(112̄0) trigonal AlN₂Ti surface (P3m1), 4.7 Å thick film by r2SCAN (remark: doubtful: it includes the strain energy of another functional's geometry) → surface energy per unit area 1.83 J/m2